Computed values

We ran r²SCAN on a Ga atom (bonded to 4 O; 2.34 Å from the defect) at interstitial H (charge +1; as a hydroxyl; nearest metals Ga at 2.3 Å, Zn at 2.5 Å, In at 2.6 Å, Ga at 2.8 Å and Zn at 3.4 Å) in reduced-density amorphous InGaZnO4 (ρ = 5.24 g cm⁻³) (remark: such values missed their lab check; a learned potential made the glass; includes a lasting rearrangement of the glass) and found that its nuclear quadrupole coupling constant C_Q of ⁷¹Ga is -11.9 MHz and its η (EFG) is 0.53.
We ran harmonic transition-state theory on r2SCAN+rVV10//rev-vdW-DF2 on SiOC(CF3)(CHC(CF3)(O))* → hfac* + Si* on the Rh(211) surface (hfac: hexafluoroacetylacetonate) (remark: the same calculation in rev-vdW-DF2 missed its lab check on barriers; the barrier may be too low, as DFT didn't follow the whole path; the slab's lower magnetic state isn't used) and found that its base-10 logarithm of the forward reaction rate constant in s⁻¹ at 200 °C is 0.0, its base-10 logarithm of the forward reaction rate constant in s⁻¹ at 300 °C is 2.2, its base-10 logarithm of the forward reaction rate constant in s⁻¹ at 400 °C is 3.7 and its lg(k_rev/s⁻¹) at 300 °C, site-normalised, unit coverages is 4.7.